{"compound": "tetragonal Ru2CoPd", "space_group": "P4/mmm, #123", "method": "GGA-PBE", "volume [Å³/atom]": 13.4}